First-principles data

Sb2S3 (antimony trisulfide), 2D sheet / PBE+D3(BJ) / calculated band gap 1.18 eV
Li8HfO6 [R-3], +3% uniaxial strain along [0001] / HSE06@PBE / calculated band gap 7.01 eV
MgB2Br8 [P-3m1, no. 164], at p = 8 GPa / HSE06@PBE / calculated band gap 2.65 eV
PtZrTiS6, 2D sheet / HSE03 / calculated band gap 1.53 eV
ordered SnS0.75Te0.25 [R-3m, no. 166] / r2SCAN / calculated band gap 0.00 eV
ordered Ga0.8Al0.2Bi [I-4, no. 82], keeping the Ga4AlSb5 lattice / PBEsol / calculated band gap 0.00 eV
cubic perovskite cesium tin iodide, [001] axis strained uniaxially by +1% / PBEsol (remark: doubtful: the gap is so narrow that the bands may be crossed or inverted) / calculated band gap 0.11 eV
PbSbS2Br [C2/m], +1% uniaxial strain along [100] / PBEsol / calculated band gap 1.18 eV
MgSnSSe [R3m, no. 160], keeping the MgPbSSe lattice / PBE (remark: doubtful: the cell isn't fully relaxed) / calculated band gap 0.62 eV
ordered Ta1.5Nb0.5O5 [Pmm2, no. 25] / SCAN / calculated band gap 2.19 eV
Ga2InSb3 [P3m1, no. 156] / rVV10 / calculated band gap 0.00 eV
diamond cubic Si [Fd-3m] / PBEsol0 / calculated band gap 1.86 eV; vs expt.: band gap = 1.11 eV (cubic)